Crystal, Space group, Theory, Remark, Net magnetic moment [μB/atom]
elpasolite Cl6Cs2LuNa, -, r2SCAN0, -, 0.0
As6Ga3Rb2Zn3, No. 155, PBEsol, -, 0.0
OsGaAl, Fdd2, PBE, -, 0.0
GeMoRh, No. 189, r2SCAN, -, 0.1
Al3BeZr2, No. 194, r2SCAN, -, 0.0
AuF8Sn, No. 8, PBE, -, 0.0
ZrFe2Ge2, I4/mmm, r2SCAN, the magnetic order is undecided, 0.0
Na2AgSb, Cmcm, r2SCAN, -, 0.0